| crystal | symmetry | system | functional | remark | result |
|---|---|---|---|---|---|
| GeSi4C7 | P-6 | - | PBE+D3 | - | theoretical smallest valence-to-conduction band gap at the same k-point 0.289 eV |
| Pb2MgS2Se | P-3m1 | ε_biax = +3% in the (0001) plane | DFT-PBEsol | - | a-axis lattice constant 4.154 Å; lattice parameter c 9.804 Å; mass density 6.593 g/cm^3; mean distance to the closest neighbouring atom 2.861 Å; shortest bond length from Pb to its first coordination sphere 2.973 Å; longest Pb–neighbour distance in the first coordination sphere 3.018 Å |
| SrWO2Se | P4/mmm | - | DFT (LDA) | without LO-TO splitting | highest Γ-point phonon frequency 550 cm^-1 |
| K2CdZnP2 | P-6m2 | - | DFT-PBEsol | - | K_0 36 GPa |